Crystal  Symmetry  Case  Method  Remark  Result
In₃Ga₃N₂As₄  Cm, #8  O_N defect, 1 in every 6 substituted  HSE06 hybrid DFT  -  theoretical HOMO-LUMO energy gap ΔEHL 0.000 eV
Ge2Si  C2221  neutral Ge-on-Si antisite, 24-atom cell, Ge-rich  HSE06 hybrid DFT  doubtful: it includes the strain energy of another functional's geometry  E_form 0.5 eV
CdSn₄Te₅  I4, #79  (110) slab, slab thickness = 7.0 Å  HSE12s  doubtful: this k-mesh is coarse for a metal  valence band maximum below the vacuum level 4.6 eV
nickel(II) diselenite (NiSe₂O₅)  C2/c, #15  Fe_Ni defect, 1 in every 4 substituted  HSE06 hybrid DFT  doubtful  theoretical width of the largest electronic gap close to EF 3.005 eV
TaPd3  P21/m  -  rMS-RPBEl  -  electronic DOS in a window of about ±0.4 eV centered on the Fermi energy 0.422 states/eV per atom
Li₂Ba₂ZrS₅  C2/m, #12  (010) slab, slab thickness = 4.0 Å  mTASK  -  CBM depth below vacuum 1.5 eV
MgIn₂Ga  I4̄m2, #119  (110) slab, slab thickness = 6.6 Å  optB88-vdW  doubtful: it includes the strain energy of another functional's geometry  surface energy per unit area 0.6 J m-2
RbH₄VO₂F₄  C2/c, #15  neutral Va_F defect (site 2 of 2), calculated in a cell of 24 atoms  LDA+U  -  net μ_spin per cell 5 μ_B; maximum atom-resolved spin moment 2.600 μ_B
MgTiZn₂  Fm3̄m, #225  -  PET-MAD-S 1.6 (machine-learned potential)  without LO-TO splitting  maximum zone-center phonon frequency (no LO-TO splitting) 272 cm-1
ScSbO4  P21/c  (001) surface, 7.9 Å film  HSE06 hybrid DFT  -  valence band maximum below the vacuum level 7.8 eV
La3In4Ge  I4/mcm  neutral In-on-La antisite (10-fold site), 32-atom cell  r2SCAN meta-GGA  -  mean outward relaxation of the nearest neighbours around the defect -0.127 Å; displacement d_max of the most displaced host atom 1.014 Å
Nb2Mo2S7Se  P3m1  Cl substituting for S (site 1 of 7), 1 in 21  r²SCAN+D3(BJ)  -  substitution energy E_sub -0.8 eV